compound	system	theory	remark	reacting Mo···O separation at the transition state [Å]	reacting Cl···Al separation at the transition state [Å]	reacting Mo···Cl separation at the transition state [Å]
amorphous Al2O3 with 7.2 OH per nm²	reaction MoCl5 → MoCl4* + Cl* at a full inhibitor layer of benzenethiol (bound by PhSH + OH* → C6H5S* + H2O; 2.7 per nm²), less one molecule per cell,, 1.11 nm² cell	r2SCAN+rVV10	one patch of a glass that a learned potential made; the slab has a lower form	3.34	2.34	2.59